First-principles data

formula	case	method	remark	¹⁷O NMR quadrupolar coupling parameter C_Q [MHz]	EFG asymmetry parameter η
non-crystalline InGaZnO4	O atom (of a hydroxyl; neighbours Zn at 1.99 Å (which has 4 O), In at 2.18 Å (6 O), Zn at 2.31 Å (5 O); H at 0.978 Å; 0.98 Å from the defect) at interstitial H (charge +1; as a hydroxyl; nearest metals Zn at 2.3 Å, In at 2.5 Å, Zn at 2.6 Å, Ga at 2.6 Å and Zn at 2.8 Å)	HSE06 on r2SCAN geometries	such values missed their lab check; a learned potential made the glass	-6.32	0.80